Formula  Space group  Method  Result
CaAu2Si  Cmcm  r2SCAN meta-GGA  N(EF) including spin-orbit coupling 0.28 per eV per atom
Y2MgIr4Ge3  P-4m2  r2SCAN meta-GGA  N(EF) including spin-orbit coupling 0.51 per eV per atom
Hf3TiRh2  P4/mmm  r2SCAN meta-GGA  N(EF) including spin-orbit coupling 0.60 per eV per atom; atomisation energy per atom including spin-orbit effects 6.17 eV per atom
tetragonal RuIr₂Cu  P4/mmm, No. 123  r2SCAN meta-GGA  N(EF) including spin-orbit coupling 0.84 per eV per atom; atomisation energy per atom including spin-orbit effects 5.67 eV per atom
Ca2CuIrN2  Pmmm  r2SCAN meta-GGA  N(EF) including spin-orbit coupling 0.26 per eV per atom; atomisation energy per atom including spin-orbit effects 4.70 eV per atom
tetragonal Ti₂GaSb₃  P-4m2, No. 115  r2SCAN meta-GGA  N(EF) including spin-orbit coupling 0.43 per eV per atom
hexagonal Cu₂SbTe₂  P6₃/mmc, No. 194  r2SCAN+rVV10  N(EF) including spin-orbit coupling 0.44 per eV per atom
rhombohedral Co₂Te₃  R-3c, No. 167  r2SCAN meta-GGA  N(EF) including spin-orbit coupling 0.34 per eV per atom